{"compound": "C24H30Fe4O14", "space_group": "P-1", "method": "HSE06", "calculated min. direct gap [eV]": 1.62}
{"compound": "NiMnO(BO3)", "space_group": "Pc", "method": "r²SCAN+U", "bulk modulus divided by modulus of rigidity": 2.21, "P-wave velocity VP [km s⁻¹]": 7.48, "transverse wave speed cT [km s⁻¹]": 3.97, "mean sound velocity vm [km s⁻¹]": 4.44, "Debye temperature [K]": 623, "theoretical minimum κL [W/mK]": 1.9}
{"compound": "Li4BiCuO6", "space_group": "C2", "method": "r2SCAN", "average Bader volume per Li atom [Å³]": 3.0, "average Bader volume per Bi atom [Å³]": 12.1, "average Bader volume per Cu atom [Å³]": 7.6, "average Bader volume per O atom [Å³]": 13.9}
{"compound": "Zr2Cu2Si2AsP", "space_group": "P4mm", "method": "r2SCAN", "electric field gradient Vzz at Cu [×10²¹ V/m²]": 1.54, "quadrupole asymmetry parameter for copper": 0.69, "modulus of the copper nuclear quadrupole coupling e²Qq/h [MHz]": 8.17, "highest-frequency Cu NQR line [MHz]": 4.40, "electric field gradient Vzz at Si [×10²¹ V/m²]": -5.24, "quadrupole asymmetry parameter for silicon": 0.01}